DFT results

* ordered Nb<sub>0.8</sub>Ta<sub>0.2</sub>W (P4/mmm): PET-OMat-S (machine-learned potential) (remark: without LO-TO splitting) top optical phonon 245 cm-1
* Hf<sub>2</sub>PtS<sub>6</sub> (P-3m1): DD-RSH-CAM computed band gap 1.42 eV
* Hf<sub>2</sub>NbTe<sub>6</sub> (C2/m): r²SCAN+D3(BJ) density of states within about 0.2 eV of the Fermi level 0.470 states/eV per atom
* L10 AuCu (P4/mmm), (100) in-plane biaxial strain of -3%: optB88-vdW (remark: doubtful) energy relative to the unstrained cell 6.838 meV/atom
* ordered TaPtS<sub>3</sub>Te<sub>0.5</sub>Se<sub>0.5</sub> (Cm): DFT (r2SCAN) energy of formation -0.67 eV/atom
* C<sub>8</sub>HfMo<sub>2</sub>TaZr<sub>4</sub> (C2/m), (001) in-plane biaxial strain of +2%: DFT (r2SCAN) volume 12.3 Å³/atom
* Pb<sub>4</sub>S<sub>2</sub>Se<sub>3</sub>Zn (R-3m): hybrid DFT (HSE06) computed band gap 0.64 eV
* tin monoxide (SnO) (Pca2<sub>1</sub>): DFT (LDA) hole mass (harmonic mean over directions) 0.988 m_e